alpha-Al2O3 [R-3c], Ca on Al's site next to Hf on Al's site, charge +1, spin 1/2, about C1 symmetry, nucleus: Al with 6 O at 1.84 to 1.97 Å, 1.87 Å from the atom with the most spin | HSE06 | quadrupole coupling eQVzz/h of ²⁷Al 1.26 MHz | field-gradient asymmetry η 0.68 | net spin on the atom (in its Voronoi cell) -0.004 electrons | net s spin on the atom (in its PAW sphere) -0.001 electrons | net p spin on the atom (in its PAW sphere) -0.003 electrons | net d spin on the atom (in its PAW sphere) -0.001 electrons
wurtzite AlN [P6$_3$mc], boron-carbon pair (BAl–CN), charge 0, spin 1/2, about C1 symmetry, nucleus: Al with 3 N at 1.87 to 1.91 Å and 1 C at 2.02 Å, 2.02 Å from the atom with the most spin | r²SCAN on HSE06 geometries | quadrupole coupling eQVzz/h of ²⁷Al 4.01 MHz | net spin on the atom (in its Voronoi cell) 0.025 electrons